First-principles data

1. otherwise adsorbate-free AlAs(110), reaction SiH3* → SiH2* + H* (decomposition of an adsorbed fragment; the group's H moves to a surface Al atom that is two bonds from its site, and its Si atom bonds to a surface As atom that is three or more bonds from its site) at two bonded surface atoms (Al-SiH3 and As-H), computational cell spanning 1.36 nm^2: r²SCAN+rVV10 (remark: its k-points omit Γ, so the gap may be too wide) calculated band gap of the thin slab before the reaction step (surface states included) 1.91 eV, calculated band gap of the thin slab at the transition state (surface states included) 1.87 eV, calculated gap between the highest occupied and lowest unoccupied levels of the thin slab bearing the adsorbed products (surface states included) 1.88 eV
2. AlN(10-10), with one F on each top Al and one H on each top N, etch step *Al + *NH2 + HCl(g) → *Al-Cl + NH3(g) (HCl turning NH2 into NH3; once the site has reacted with 1 HCl), 0.93 nm² cell: HSE06-D3(BJ)//r²SCAN+rVV10 calculated initial thin-slab band gap including surface states 6.03 eV, E_HOMO − E_vac of the slab before reaction -9.38 eV, energy of the lowest unoccupied state of the initial slab, referenced to vacuum -3.35 eV
3. H-terminated Si(110) (one H per surface Si atom), etch step (*Si)Si(OH)3 + H2O(g) + NH3(g) → *SiH + NH3(g) + Si(OH)4(g) (H2O breaking the last Si-Si back bond, with NH3 as the proton's relay; once the site has reacted with 2 H2O), lateral cell size: 1.25 nm²: HSE06-D3(BJ)//r²SCAN+rVV10 (remark: its k-points omit Γ, so the gap may be too wide) calculated initial thin-slab band gap including surface states 2.50 eV, E_HOMO − E_vac of the slab before reaction -5.47 eV, energy of the lowest unoccupied state of the initial slab, referenced to vacuum -2.96 eV
4. SiC (4H polytype, (0001) surface, each top Si singly H-terminated), etch step (*C)3Si• + SF6(g) → (*C)3SiF + SF5(g) (the dangling bond taking F from SF6), lateral cell size: 0.98 nm²: r²SCAN+rVV10 (remark: on the hexagonally stacked one of this polytype's two terraces) calculated initial thin-slab band gap including surface states 1.74 eV, calculated thin-slab band gap including surface states at the transition state 1.14 eV, calculated E_g (thin slab with surface states, after the step, any gaseous product desorbed) 2.82 eV
5. amorphous InGaZnO₄ with a surface OH density of 6.9 nm⁻², reaction O-InEt2* + H2O → O-InEt(OH)* + C2H6 (co-reactant's ligand exchange; following O-H* + InEt3 → O-InEt2* + C2H6; the grafted In is bonded to two O of the surface), computational cell spanning 1.16 nm^2: HSE06-D3(BJ)//r²SCAN+rVV10 (remark: one patch of a glass that a learned potential made; other bonds change too) calculated band gap of the thin slab at the transition state (surface states included) 3.21 eV, calculated thin-slab E_g including surface states after reaction and desorption of any gaseous byproduct 3.11 eV, energy of the slab's highest occupied state with respect to vacuum after reaction and desorption of any gaseous byproduct -5.97 eV, vacuum-referenced LUMO level of the slab after the step and desorption of any gaseous product -2.85 eV
6. clean (112̄0) AlN, neutral As atom on N's site, computational cell spanning 1.07 nm^2: HSE06-D3(BJ)//r²SCAN+rVV10 (remark: its k-points omit Γ, so the gap may be too wide) calculated gap of the thin slab with its surface states (with As in the fifth atomic layer) 3.94 eV, highest occupied level of the slab (with As in the fifth atomic layer, relative to vacuum) -5.78 eV, lowest unoccupied level of the slab (with As in the fifth atomic layer, relative to vacuum) -1.84 eV
7. amorphous Si2N2O with 1.7 NH2, 3.4 OH and 3.4 NH per nm², etch step (*N)(*O)2SiF + HF(g) + NH3(g) → (*O)2SiF2 + *NH + NH3(g) (HF breaking the Si-N back bond, with NH3 as the proton's relay), at the Si that starts bonded to F at 1.59, O at 1.62, O at 1.62 and N at 1.70 Å, whose 1.70 Å bond breaks, 1.18 nm² cell: HSE06-D3(BJ)//r²SCAN+rVV10 (remark: one patch of a glass that a learned potential made; one site of one small amorphous model; the surface is metastable, as it has a lower form) calculated initial thin-slab band gap including surface states 5.27 eV, E_HOMO − E_vac of the slab before reaction -6.69 eV, energy of the lowest unoccupied state of the initial slab, referenced to vacuum -1.42 eV
8. α-cristobalite SiO2(101) with 4.9 single silanols per nm², reaction O-AlMe2* + AcOH → O-AlMe(OAc)* + CH4 (co-reactant's ligand exchange; following O-H* + AlMe3 → O-AlMe2* + CH4; the grafted Al is bonded to one O and one OH of the surface), 1.63 nm² cell: r²SCAN+rVV10 calculated band gap of the thin slab before the reaction step (surface states included) 5.11 eV, calculated band gap of the thin slab at the transition state (surface states included) 4.91 eV, calculated thin-slab E_g including surface states after reaction and desorption of any gaseous byproduct 5.46 eV
9. hydroxylated m-HfO₂(1̄11) slab carrying 2.3 terminal OH, 2.3 bridging OH and 2.3 H₂O per square nanometre, reaction O-H* + TiCl4 → O-TiCl3* + HCl (first ligand exchange), computational cell spanning 1.31 nm^2: HSE06-D3(BJ)//r²SCAN+rVV10 calculated band gap of the thin slab before the reaction step (surface states included) 5.85 eV, E_HOMO − E_vac of the slab before the reaction step -7.28 eV, E_LUMO of the slab vs. vacuum (before the step) -1.43 eV
10. clean hexagonal La₂O₃(0001), etch step HF(g) → F (on 1 La) + H (on 1 O) (HF splitting its H-F bond, starting over La and O), lateral cell size: 1.20 nm²: HSE06-D3(BJ)//r²SCAN+rVV10 calculated initial thin-slab band gap including surface states 5.38 eV, E_HOMO − E_vac of the slab before reaction -6.45 eV, energy of the lowest unoccupied state of the initial slab, referenced to vacuum -1.07 eV, calculated gap between the highest occupied and lowest unoccupied levels of the thin slab with adsorbed products, including surface states 5.36 eV
11. H-terminated Ge(110) (one H per surface Ge atom), etch step F2(g) → F (on a further Ge) + F (on a further H), with the surface's Ge-Ge and Ge-H parted, which frees HF, with the surface's Ge-Ge formed (the first reaction of F2 near the Ge-Ge back bond of (*Ge)(*GeH)GeF2; once the site has reacted with 1 HF), lateral cell size: 1.36 nm²: r²SCAN+rVV10 (remark: its k-points omit Γ, so the gap may be too wide) calculated initial thin-slab band gap including surface states 2.05 eV, calculated gap between the highest occupied and lowest unoccupied levels of the thin slab with adsorbed products, including surface states 1.48 eV
12. hydroxylated α-Al2O3(0001), with 15.3 bridging OH per nm², reaction O-H* + O-La(OH)2* → (O)2La(OH)* + H2O (condensation; following O-H* + LaCp3 → O-La(C5H5)2* + CpH and then O-La(C5H5)2* + H2O → O-La(C5H5)(OH)* + CpH and then O-La(C5H5)(OH)* + H2O → O-La(OH)2* + CpH; the grafted La is bonded to one O and two OH of the surface), 1.37 nm² cell: HSE06-D3(BJ)//r²SCAN+rVV10 calculated band gap of the thin slab before the reaction step (surface states included) 5.33 eV, E_HOMO − E_vac of the slab before the reaction step -6.20 eV, E_LUMO of the slab vs. vacuum (before the step) -0.87 eV, calculated band gap of the thin slab at the transition state (surface states included) 5.31 eV, calculated thin-slab E_g including surface states after reaction and desorption of any gaseous byproduct 4.99 eV, energy of the slab's highest occupied state with respect to vacuum after reaction and desorption of any gaseous byproduct -5.91 eV